V6WGe (Pm-3) | PET-OMat-S (machine-learned potential) (remark: without LO-TO splitting) | top optical phonon 298 cm⁻¹